Computed values

Sc5Sn3O (P63/mcm), spin-orbit: if heavy | the bands' velocities (r2SCAN, with PBEsol's spin-orbit correction) | r2SCAN plasma energy including any spin-orbit correction 1.63 eV
tetragonal VW₂O₆ (P4₂/mnm) | r²SCAN | largest atom-resolved magnetic moment 1.51 μB | magnetisation μ_0M 0.00 T | absolute value of the spin polarization at E_F 0.00 % | magnetic energy difference ΔE = E_other − E_FM (lowest-energy other order) -32.1 meV per magnetic atom
LiAlCr4O8 (F-43m) | r2SCAN+U | mass per unit volume 4.46 g cm⁻³ | energy relative to the most stable decomposition products -3 meV/atom
orthorhombic ZnIn(AsO₄)F₂ (Pna2₁) | r²SCAN | total magnetic moment per atom 0.00 Bohr magnetons per atom
rhombohedral Ca₂Sc₂N₃ (R3̄m) | r²SCAN | volume per atom 15.8 Å³/atom
cubic Zr₃SnO₈ (P4̄3m) | Boltzmann equation in r2SCAN | off-diagonal share of the lattice thermal conductivity at 300 K from r2SCAN Boltzmann transport 16.07 % | κ_L anisotropy (max/min) at 300 K from the r²SCAN phonon BTE 1.00 | κ_lat along the lowest-conductivity axis (T = 300 K, r²SCAN) 4.20 W/(m K) | average frequency-normalised phonon linewidth at 300 K (Boltzmann transport, r2SCAN) 3.52 % | average lattice thermal conductivity at 300 K from the Boltzmann transport equation with r2SCAN 4.17 W/(m K)
Ge7SiO16 (Immm), temperature: 300 | Boltzmann equation in r2SCAN | r²SCAN-calculated mean κ_ph at 300 K 32.0 W/(m K) | lowest directional κ_L at 300 K (r2SCAN, phonon BTE) 29.32 W/(m K) | κ_L anisotropy (max/min) at 300 K from the r²SCAN phonon BTE 1.23 | average frequency-normalised phonon linewidth at 300 K (Boltzmann transport, r2SCAN) 0.85 %
orthorhombic InPS (Pnma) | HSE (remark: relaxed again to a c axis 11% longer than its try's) | highest Γ-point phonon frequency without LO–TO splitting (HSE06) 437 cm⁻¹ | HSE06 integrated intensity of the strongest infrared band 213 km/mol per formula unit | ΣI_IR/V (all modes, HSE06) 10.27 km/mol per Å³ | fraction of the total IR intensity in the strongest line (HSE06) 28 % | HSE06 frequency of the most intense IR mode 261 cm⁻¹